Task: estimate the r2SCAN + spin-orbit coupling result for Ni3Sn4 (space group C2/m) (remark: not checked against measurements).
Answer: squared Drude plasma energy (xx, along a) 16.8 eV², squared Drude plasma energy (yy, along b) 33.0 eV² and squared Drude plasma energy (zz) 20.3 eV²